Mg diffusion along the Σ5(210)[001] STGB in fcc Al / PBEsol (remark: the same calculation in r2SCAN missed its lab check) / migration barrier of the pair of substitutional Mg and a vacancy on Al sites (along [001]) 0.86 eV / migration barrier of the pair of substitutional Mg and a vacancy on Al sites (along [1-20]) 1.03 eV / migration barrier of the Mg interstitial or interstitialcy (along [001]) 1.07 eV / migration barrier of the Mg interstitial or interstitialcy (along [1-20]) 1.20 eV